An ordered monolayer of the phosphonic acid C8H19O3P (R-PO(OH)2 → RPO3* + H2, R = octyl) on clean nickel (111) surface (areal density 3.21 nm⁻², 1-molecule supercell) was studied in BEEF-vdW on rev-vdW-DF2 geometries (remark: not checked against measurements; uncertain by about 0.2 μB), where its change in the ferromagnetic slab's spin moment on coating equals 0.5 μB per molecule.
Within rev-vdW-DF2, an ordered monolayer of the alcohol C10H5F17O (R-OH → RO* + ½ H2, R = 1H,1H,2H,2H-perfluorodecyl) on clean cobalt (0001) surface (areal density 2.72 nm⁻², 1-molecule supercell) (remark: not checked against measurements; uncertain by about 0.2 μB) is found to have a change in the ferromagnetic slab's spin moment on coating of 0.0 μB per molecule.